Compound	Symmetry	Method	Result
triclinic In$_{2}$Sb$_{2}$O$_{5}$Cl$_{2}$	P-1	r2SCAN+rVV10	Sb 5p orbital occupancy per atom 1.6; normalized first moment of the occupied Sb 5p projected density of states about the VBM -3.07 eV; O 2p orbital occupancy per atom 5.0; normalized first moment of the occupied O 2p projected density of states about the VBM -2.69 eV; Cl 3p orbital occupancy per atom 5.4; normalized first moment of the occupied Cl 3p projected density of states about the VBM -1.98 eV
monoclinic C$_{11}$H$_{12}$N$_{6}$O$_{3}$	Cc	r2SCAN+rVV10	C 2p orbital occupancy per atom 2.7; normalized first moment of the occupied C 2p projected density of states about the VBM -5.09 eV; H 1s orbital occupancy per atom 0.6; normalized first moment of the occupied H 1s projected density of states about the VBM -6.52 eV; O 2p orbital occupancy per atom 4.5; normalized first moment of the occupied O 2p projected density of states about the VBM -3.18 eV
triclinic CsAg$_{2}$RuBr$_{8}$	P-1	r2SCAN+rVV10	Br 4p orbital occupancy per atom 5.3; mean energy of the filled bromine 4p states measured from the Fermi level -2.36 eV
MgV2Co3Sb3	Cc	DFT-r2SCAN	Sb 5p orbital occupancy per atom 3.9; normalized first moment of the occupied Sb 5p projected density of states about the VBM -3.65 eV
orthorhombic CaAuGaAl	Amm2	DFT-r2SCAN	Al 3p orbital occupancy per atom 2.5; mean energy of the filled aluminum 3p states measured from the Fermi level -3.07 eV
orthorhombic La$_{3}$Ni$_{2}$Zn$_{2}$Si$_{4}$	Immm	DFT-r2SCAN	La 5d orbital occupancy per atom 2.4; mean energy of the filled lanthanum 5d states measured from the Fermi level -2.34 eV; La 4f orbital occupancy per atom 0.2; mean energy of the filled lanthanum 4f states measured from the Fermi level -1.97 eV; Ni 3d orbital occupancy per atom 8.9; mean energy of the filled nickel 3d states measured from the Fermi level -2.06 eV
tetragonal CaFe$_{2}$AsP	I4mm	DFT-r2SCAN	Fe 3d orbital occupancy per atom 6.8; mean energy of the filled iron 3d states measured from the Fermi level -2.86 eV; As 4s orbital occupancy per atom 1.7; mean energy of the filled arsenic 4s states measured from the Fermi level -11.71 eV; As 4p orbital occupancy per atom 4.2; mean energy of the filled arsenic 4p states measured from the Fermi level -3.75 eV
Gd5Pt3	P63/mcm	DFT-r2SCAN	Gd 5d orbital occupancy per atom 2.1; mean energy of the filled gadolinium 5d states measured from the Fermi level -2.37 eV; Gd 4f orbital occupancy per atom 7.0; mean energy of the filled gadolinium 4f states measured from the Fermi level -5.63 eV; Pt 5d orbital occupancy per atom 8.9; mean energy of the filled platinum 5d states measured from the Fermi level -3.64 eV